Simulation summary

r²SCAN molecular dynamics gives one impact of a neutral 25 eV Ar atom on bare monoclinic HfO2(-111) slab (55° off-normal incidence, trajectory 1.80 Å from Hf 1.2 Å beneath the top and 1.58 Å from O 0.4 Å beneath the top, 0 K substrate, depths referenced to the uppermost host atom, positive downward, negative above it) (remark: one trajectory, not a mean) a projectile KE after 36.8 fs of 20.34 eV, a projectile KE after 43.3 fs of 19.16 eV, a projectile KE after 63.8 fs of 10.06 eV, a projectile KE after 89.1 fs of 6.41 eV, a projectile KE after 112.7 fs of 6.58 eV and a projectile KE after 147 fs of 6.48 eV.

rev-vdW-DF2 predicts that the band of the antisymmetric N-H stretch of NH2 bonded to Si (one mode per cell) at the reacting site before the step N-HfCl3* + N2H4 → N-HfCl2(NHNH2)* + HCl (earlier: HfCl4 binds at N-H and loses Cl as HCl) on β-Si3N4(0001) covered with NH2 (6.0 nm⁻²) and NH (6.0 nm⁻²) (in-plane cell area of 1.5 nm²) has a mean internuclear distance r of the bonds taking part in the stretch of 1.018 Å.

LC-ωPBE-D3(BJ)/SMD//B3LYP-D4 predicts that the aqueous oxidation of the Si-H bond of Si(OSiH3)3-H (a cluster model of silicon's native oxide) by Cl2 (3 further explicit waters, etchant at 1 mol/L, one-step oxidation) (remark: this method missed its lab check) has a Δ‡G at 25 °C (greatest increase from the reactants or any preceding local minimum) of 47.6 kJ mol⁻¹ and a base-10 logarithm of the per-bond Eyring rate in s⁻¹ at 25 °C and an etchant concentration of 1 mol L⁻¹ of 4.5.

r²SCAN predicts that an O atom (bonded to 3 Ga; 3.36 Å from the defect) at interstitial H (charge +1; as a hydroxyl; nearest metals Ga at 2.5 Å, Ga at 2.6 Å, Ga at 2.7 Å, Zn at 2.9 Å and Ga at 2.9 Å) in amorphous Ga-Zn-O with Ga:Zn = 2:1 (remark: such values missed their lab check; a learned potential made the glass; includes a lasting rearrangement of the glass) has a C_Q (e²qQ/h) of ¹⁷O of 5.06 MHz and an EFG asymmetry parameter η of 0.37.

r²SCAN ΔSCF on r²SCAN+rVV10 geometries gives a surface Cu atom (bonded to O, and to Cl of the adsorbate; 0.6 Å below the adsorbate-free surface's top heavy atom) beside reacted Si2Cl6 (split into Cl4Si2 (on Cu and O) and 2 × Cl (on Cu)) on bare Cu2O(111) (coverage 0.81 per nm²) (remark: its lab check passed, but had no case like this; another termination may be more stable; the surface is metastable, as it has a lower form; other products may be lower; less sure for a transition metal in a compound) a ΔBE(Cu 2p3/2) vs. the substrate peak of 0.01 eV, a Cu 2p3/2 XPS shift due to initial-state effects, measured from the substrate's own peak of -0.69 eV and a final-state (screening) contribution to the Cu 2p3/2 binding energy shift from the substrate line of 0.70 eV.

harmonic transition-state theory on r²SCAN+rVV10//rev-vdW-DF2 gives the CH3OH* → CH2OH* + H* step on the (211) facet of Ir precovered with 1.6 hfac per nm² (1.82 nm² cell, hfac: hexafluoroacetylacetonate) (remark: the same calculation in rev-vdW-DF2 missed its lab check on clean surfaces' barriers; any barrier to entering the layer is left out) a decadic logarithm of the reactive sticking coefficient at 300 °C in the absence of blocking by the layer of 0.0.

optB88-vdW//rev-vdW-DF2 gives the reaction AlCpI2* → AlCpI* + I* on Al/Cu-terminated η2-CuAl(001) (axes b < c < a) (remark: the same calculation in rev-vdW-DF2 missed its lab check; an adsorbate's ring lies on the surface, and has nearly left its metal; the barrier may be too low, as DFT didn't follow the whole path) a forward activation barrier from the adsorbed reactant of 0.42 eV.

ωB97X-D3(BJ) predicts that the reactant complex of the gas-phase protolysis Cu(P(CH3)3)(acac) + N2H4 → Cu(P(CH3)3)(NH2NH) + Hacac (singlet; Hacac: acetylacetone (enol), acac: acetylacetonate) has a r(Cu–O) of the scissile bond of 2.05 Å, a Cu-O Mayer bond order (bond broken by the reaction) of 0.60, a r(H–N) of the scissile bond of 1.02 Å, a H-N Mayer bond order (bond broken by the reaction) of 0.99, a separation of the copper and nitrogen atoms between which the reaction forms a bond of 2.16 Å and a bond order (Mayer) of the Cu–N bond formed on going from reactants to products of 0.29.

r²SCAN+rVV10 predicts that HBr adsorbed on bare Ge(111), with adatoms and rest atoms (2×2) (coverage 0.60 per nm², reacted: split into Br (on Ge) and H (on Ge), 1 Br-H bond opened) (remark: this method missed its lab check; other products may be lower) has a reactive adsorption energy E_ads vs. gas-phase adsorbate (more negative = stronger binding) of -1.86 eV.

HSE06 (relaxed in HSE06) gives interstitial H in amorphous In-Zn oxide (In:Zn = 2:1) (168-atom sample no. 3, Fermi level at the conduction band minimum, against ½H2) (remark: a learned potential made the glass; the activation energy is too high, to judge by measurements) a formation energy of the most stable site plus percolation barrier for migration, charge +1 of -0.24 eV.

rev-vdW-DF2 predicts that the reaction Rh(C2H4)2(acac)* → Rh(CH3C(O)CHC(CH2)O)(C2H4)2* + H* on Rh(111) precovered with 11.4 Al per nm² (1.57 nm² cell, acac: acetylacetonate) (remark: this method missed its lab check on clean surfaces' barriers; the surface itself rearranges; it may split as it lands; the layer has a lower arrangement that the search missed; the barrier may be far too high, as the path may not begin at the reactant's lowest pose; the search may have missed a lower arrangement of the layer) has a forward activation barrier from the adsorbed reactant of 2.06 eV.

HSE06 ΔSCF on r²SCAN+rVV10 geometries gives a C atom (in C2H3O2; bonded to 3 H and C) of the adsorbed product of the step OH* + AcOH → OAc* + H2O on anatase TiO2(001) hydroxylated to 4.7 terminal OH groups/nm² (at a coverage of 0.78/nm²) (remark: the real surface's full reconstruction is left out; the product may have lower forms) a C 1s binding energy (referenced to the vacuum level of the adsorbate-free surface, calibrated to one measured line) of 290.55 eV.

HSE predicts that an N atom (bonded to 3 Ga at 1.84 to 1.85 Å; 2.1 Å from the defect's centre; 6.1 Å into the GaN from the interface at the N face (000-1) of GaN) at a Ga vacancy (charge -3; 6.1 Å into the GaN from the interface at the Ga face (0001) of GaN) in a stack of Al2O3 film on the GaN(0001) substrate (remark: one small model of the interface; the glass has partly ordered) has a ground-state IAO charge of N of -0.92 e.

HISS + one-dimensional multiphonon theory with HSE06 coupling gives the N–vacancy complex (N(O)–V(Zn)) in InGaZnO4 (IGZO) [P2/m] (ordered cation arrangement, at the O site with 2 Ga and 2 Zn nearest neighbours, mean distance 1.99 Å, net magnetization 1 μB in charge state +2 and 2 μB in charge state +1, metastable structure in charge state +2) (remark: the same atoms are lower as another defect; such values missed their lab check badly, and real capture can be far faster) a hole-capture cross section of the +1 charge state at room temperature, direct multiphonon process of 2.6e-18 cm².

rev-vdW-DF2 with HSE06 band edges predicts that Sr substituting for Ga (Sr(Ga)) in zinc-blende gallium phosphide [F-43m] (μi = μi(pure element) for every species) (remark: not converged with the cell's size; not checked against measurements) has a formation energy with the Fermi level at midgap of 1.27 eV and a stable charge state q at midgap EF of -1 e.

PBE0-D3(BJ) on r²SCAN+rVV10 geometries predicts that the reaction Si-C + HCl → Si-Cl + H-C of one molecule with one Si-C bond in amorphous silicon oxycarbide with 9% C and no H (modelled as Si42C10O64) (at one 1.97 Å bond picked for a low transition state, with the attacked Si bonded to 2 O and 2 C, and the leaving C to 4 Si at angles of 84°, 104° and 129° to the bond) (remark: not checked against measurements; the glass is a bond-switching model) has an energy of the pre-reaction complex relative to the gas-phase molecule and the bare glass of -0.30 eV.

r²SCAN+rVV10 gives Pd substituting for Cd (Pd(Cd)) in greenockite (cadmium sulfide) a Bader charge of the Pd atom in charge state +1 of 0.57 e, a Bader charge of the Pd atom in charge state 0 of 0.50 e and a Bader charge of the Pd atom in charge state -1 of 0.29 e.

HISS gives V_Si near the SiO2/Si0.5Ge0.5(001) interface (Si0.5Ge0.5 strain-relaxed) (1.8 Å into the Si0.5Ge0.5 from interface 2, at a site bonded to 1 Ge + 1 O + 2 Si) (remark: one site in one model; the defect moves or rebonds away from this site; includes a wider rearrangement of the stack; not converged with the cell's size; the same calculation in HSE06 missed its lab check) a U_eff (q = +1) of 0.64 eV and a U_eff (q = 0) of 0.04 eV.

HSE gives Re substituting for Al (Re(Al)) in alpha-alumina (minimum-energy configuration at every charge state) (remark: the supercell may bias an open shell's anisotropy; not checked against measurements) a lowest eigenvalue of the elastic dipole tensor in charge state 0 (positive for lattice expansion) of 12.1 eV, a middle principal value of the elastic dipole tensor Pij at q = 0 (positive = expands the crystal) of 14.1 eV and a largest principal value of the elastic dipole tensor in charge state 0 (positive for lattice expansion) of 15.0 eV.

r²SCAN gives an extra Co atom in amorphous silicon oxycarbide with 9% C and no H (Fermi level at mid-gap) (remark: not checked against measurements; the glass is a bond-switching model) a thermodynamically stable charge state of 0.00 e.

r²SCAN+rVV10 gives the band of the Al-C stretch of CH3 bonded to Al and Ru (mixed with the Al-O stretch of O bonded to Al and three Ru; the higher in wavenumber of 2 such; one mode per cell) at the reacting site after the step AlMe3 → AlMe2* + Me* on Ru(0001), with a quarter layer of O in hcp hollows (2×2) (1.0 nm² cell) (remark: not checked against measurements; the product may have lower forms) a surface-normal component of the infrared intensity per cell of 1.2 km/mol.

r²SCAN+rVV10 gives Hf0.5Zr0.5O2:(Mg,Ta) in the polar Pca2₁ phase, on 6.25% and 12.5% of cation sites respectively (fully relaxed at zero stress, one Hf13Zr13Ta4Mg2O64 special quasirandom structure, uniform switching path that exchanges the polar and spacer layers) (remark: not checked against measurements; another path to the same state is lower) a switching barrier Eb of 67.8 meV per formula unit.

r²SCAN+rVV10 predicts that N2 adsorbed at the bare (110) facet of In0.5Ga0.5As (associative (non-dissociative) adsorption at 0.69 nm⁻²) (remark: the alloy is an ordered stand-in) has a d_min(N_ads···In_surf), nonbonded of 2.86 Å and a largest change in nitrogen-nitrogen bond length on adsorption of 0.000 Å.

transition-state theory on PBEsol predicts that a single Zn adatom at a close-packed step of Nb(110) (remark: the same calculation in r2SCAN+rVV10 missed its lab check on barriers; only a scale, as the barrier is under 3 kT) has an intralayer hop rate per path on the terrace, 400 °C of 1.1e+11 s⁻¹.

GGA-PBEsol predicts that the band of the Si-H stretch of SiH bonded to Ge and two Si (one mode per cell) at the reacting site before the step Br* + H* → HBr(g) (at two bonded surface atoms (Ge-Br and Ge-H)) on Si(110) with adsorbed H covering the rest of the surface (in-plane cell area of 1.3 nm²) has a harmonic frequency of 2097 cm⁻¹.

r²SCAN on HSE06 geometries predicts that N on P's site next to a vacancy of In in zinc-blende InP [F-43m] (charge -2, spin 1/2, about Cs symmetry, nucleus: In with 4 P at 2.55 to 2.58 Å, 2.55 Å from the atom with the most spin) has an atomic spin population (Voronoi partitioning) of 0.000 electrons.

HSE predicts that an In vacancy near the interface of Al2O3 on As-terminated In0.5Ga0.5As(001) (5.4 Å into the In0.5Ga0.5As from interface 2, the lower As-terminated (001) face of In0.5Ga0.5As against Al2O3, at a site bonded to 4 As, Fermi level at the VBM of In0.5Ga0.5As, against tetragonal In) (remark: one site in one model; the defect moves or rebonds away from this site; a hybrid's energy for a metal is a doubtful reference; not checked against measurements) has an E^f (q = +3) of 2.45 eV, an E^f (q = +2) of 2.49 eV and an E^f (q = +1) of 2.44 eV.

HSE gives interstitial-type O defect near the boundary of non-crystalline HfO2 on non-crystalline In2O3 (depth of 6.9 Å in amorphous In2O3 from interface 1, 2 O neighbor(s) in charge state +2, 4 In neighbor(s) in charge state -2, EF = E_VBM of a-In2O3, referenced to molecular O2) (remark: one site in one model; not checked against measurements) an E^f (q = 0) of 0.73 eV.

r²SCAN+rVV10 gives a Sb atom (in C2H6OSSb; bonded to O and S, and to O of the surface) of the adsorbed product of the step O-Sb(OEt)2* + H2S → O-Sb(OEt)(SH)* + EtOH (earlier: Sb(OEt)3 binds at O-H and loses OEt as EtOH) on α-cristobalite SiO2(101) with 4.9 single silanols per nm² (coverage 0.61 per nm²) (remark: the product may have lower forms) a bond length d(Sb-O) of 1.98 Å, a bond length d(Sb-S) of 2.43 Å, a Sb(adsorbate)-O(surface) bond distance of 1.95 Å and a height above the topmost non-hydrogen atom of the adsorbate-free surface of 1.4 Å.

PBEsol ΔSCF on HSE06 geometries predicts that a Si atom (bonded to 4 C at 1.79 to 1.90 Å; bonded to the added C; 5.8 Å into the 4H-SiC from the interface at the Si face (0001) of 4H-SiC) at interstitial C (charge 0; spin moment 2 μB; 6.8 Å into the 4H-SiC from the interface at the Si face (0001) of 4H-SiC) in a stack of SiO2 on 4H-SiC(0001) and (000-1) (remark: atoms' shifts narrowly missed their lab check; one small model of the interface; the mean of any spin-split line; the frozen core made Si's shifts 12% too large in test molecules) has an EB(Si 2p) − ⟨EB⟩(Si 2p inside defect-free 4H-SiC) of -0.25 eV.

LAK on r²SCAN geometries gives an O atom (bonded to 2 Ga and 1 Zn; 2.56 Å from the defect) at interstitial H (charge -1; as a hydroxyl; nearest metals Zn at 2.4 Å, Ga at 2.4 Å, Ga at 2.5 Å, Ga at 2.7 Å and In at 2.9 Å) in amorphous In-Ga-Zn oxide (In:Ga:Zn = 3:2:1) (remark: such values missed their lab check; a learned potential made the glass; metals trap two of the electrons, and in HSE06 such forms are almost never as stable as charge +1; includes a lasting rearrangement of the glass) a C_Q (e²qQ/h) of ¹⁷O of 5.45 MHz.

r²SCAN+rVV10 with HSE06 band edges predicts that Si on Se's site in Ge4Se3S [P-1] (an ordered alloy, on the 2i site with 3 Ge neighbours at a mean 2.57 Å) has a zero-phonon line for electron capture in charge state +2 of 0.85 eV.